| Compound | Case | Method | Remark | Result |
|---|---|---|---|---|
| a free-standing (101) film of 6 cation layers cut from polar orthorhombic (Pca21) HfO2 | polar axis c, with 3 H2O taken up on each face and 1 × (H⁺ taken off on the positive face and H⁺ added on the negative face) per 36 Å² cell | r2SCAN+rVV10 | not checked against measurements | mean bond length of H2O bound to 1 cation (at the polarization's negative face) 2.33 Å; mean Bader charge of H2O bound to 1 cation (at the polarization's negative face) 0.00 e |
| SiHCl3 on the Co/Si-terminated (100) surface of CoSi | - | rev-vdW-DF2 | this method missed its lab check; a pose with a barely broken bond is lower; some starts fell apart, so it may be short-lived | adsorption energy (negative if bound) -1.20 eV; formation energy (against HCl(g), SiH4(g) and H2(g)) -3.61 eV |
| α-cristobalite SiO2(101) slab with single (Q3) silanols at a coverage of 4.9 nm⁻² | surface O atom (bonded to Si, and to Si of the adsorbate; level with the adsorbate-free surface's top heavy atom) beside the adsorbed product of the step O-Si(SiCl3)Cl2* + NH3 → O-Si(SiCl3)Cl(NH2)* + HCl (earlier: Si2Cl6 binds at O-H and loses Cl as HCl; SiCl3 = trichlorosilyl), coverage 0.61 per nm² | r2SCAN on r2SCAN+rVV10 geometries | the product may have lower forms | Bader charge of O (ground state) -1.62 e; Bader charge of O (with the core hole, counting its charge) -0.91 e |
| gaseous Nb(O)H⁺ | cation of: hydridooxoniobium | ωB97M-V//ωB97X-D3(BJ) | - | ground-state spin multiplicity 2 |
| dissociation step *CCCCC → *CCCC + *C on the (321) facet of Mo | - | r2SCAN+rVV10//rev-vdW-DF2 | not checked against measurements | reaction energy (each species adsorbed separately) -0.02 eV |
| Si in place of one Ru atom 2.3 Å below the stepped Ru(10-15) surface | - | rev-vdW-DF2 | this method missed its lab check on pure metals | substitution energy (Si taken from solid Si, Ru returned to solid Ru) -0.86 eV; segregation energy (from the like site 3.9 Å deep, negative if this site is favored) -0.48 eV |
| pristine am-InGaZnO4 surface | F atom (bonded to B, and to Zn of the surface) of intact adsorbed BF3, coverage 0.86 per nm² | r2SCAN ΔSCF on r2SCAN+rVV10 geometries | its lab check passed, but had no case like this; one small patch, and a learned potential made the glass | core-level F 1s binding energy (from the vacuum level of the adsorbate-free surface, calibrated to one measured line) 691.74 eV |
| Si(111) with a single hydrogen atom chemisorbed on each first-layer silicon atom | etch step (*Si)3Si• + COF2(g) → (*Si)3SiF + COF(g) (the dangling bond taking F from COF2), 1.15 nm² cell | HSE06-D3(BJ)//r2SCAN+rVV10 with a CCSD(T) cluster correction | not checked against measurements | adsorption energy before reaction (negative if bound) -0.17 eV; reaction energy (from the separated reactants to the separated products) -0.58 eV; reaction energy (from the separated reactants to the adsorbed products, before desorption) -0.75 eV; desorption energy of the gaseous product 0.17 eV |
| interstitial hydrogen in amorphous Ga2O3 | charge -1, as a hydroxyl whose O is bonded to Ga at 1.93 Å, Ga at 1.96 Å, with the next O 1.54 Å from H | DFT-r2SCAN | a learned potential made the glass; this method's wavenumbers just missed their lab check | harmonic O-H stretch wavenumber 3294 cm-1; O-H bond length 0.981 Å; Bader charge of H 0.62 e |
| substrate-free ZrO2 film with a thickness of 4 cation layers, cut parallel to the (100) plane of the polar Pca21 crystal | polar axis c, in-plane lattice relaxed, with areas as cut, bare | r2SCAN+rVV10 | not checked against measurements | mean cation Bader charge in cation layer 1 (counted from the face with the higher vacuum level) 2.58 e; mean cation Bader charge in cation layer 2 (counted from the face with the higher vacuum level) 2.67 e; mean cation Bader charge in cation layer 3 (counted from the face with the higher vacuum level) 2.67 e; mean cation Bader charge in cation layer 4 (counted from the face with the higher vacuum level) 2.61 e |
| the reaction Rh(C2H4)2Cp(g) + 20 O3(g) → Rh(s) + 9 CO2(g) + 9/2 H2(g) + 20 O2(g) + 2 H2O(g) | - | r2SCAN+rVV10//rev-vdW-DF2 | this method missed its lab check, putting depositions too far uphill | electronic reaction energy -76.37 eV; reaction free energy with each gas at 1 bar (200 °C) -86.21 eV; reaction free energy with each gas at 1 bar (300 °C) -88.18 eV; reaction free energy with each gas at 1 bar (400 °C) -90.12 eV |
| SiH3Br on the Si-terminated (110) surface of Mo3Si | - | optB88-vdW//rev-vdW-DF2 | the same calculation in rev-vdW-DF2 missed its lab check; some starts fell apart, so it may be short-lived | adsorption energy (negative if bound) -1.50 eV; formation energy (against SiH4(g), HBr(g) and H2(g)) -2.26 eV |
| solid Al2(C6H12NO)2(Me)4 (C6H12NO has SMILES CC([O-])=NC(C)(C)C) | molecular crystal, space group C2 | rev-vdW-DF2 | - | shortest intermolecular Al-C contact 4.12 Å |
| zinc blende AlN with Zr on 6.25% of the cation sites and compensating vacancies on 2.08% of the cation sites | stress-free, one quasi-random Al44Zr3N48 cell | r2SCAN+rVV10 | - | volume per cation site 21.39 Å³ |
| otherwise H-covered Ge(001)-2×1, with one Sb atom as the first atom's partner in its dimer | reaction Cl* + H* → HCl(g) (recombinative desorption) at neighbouring atoms of two dimers in one row (Ge-Cl and Ge-H), no H on Sb, 2.56 nm² cell | RPBE//r2SCAN+rVV10 | r2SCAN+rVV10 missed its lab check on barriers; no saddle was found | activation barrier 1.60 eV |
| AlN(0001) with every outermost Al atom capped, 75% by NH2 and 25% by NH3 | reaction N-H* + Hf(NEtMe)4 → N-Hf(NEtMe)3* + HNEtMe (Hf(NEtMe)4 = tetrakis(ethylmethylamido)hafnium), 1.00 nm² cell | r2SCAN+rVV10 | crowded by its periodic images; the polar slab has an unscreened field | Bader charge of the reacting H atom at the transition state 0.49 e; Bader charge of the reacting Hf atom at the transition state 2.41 e |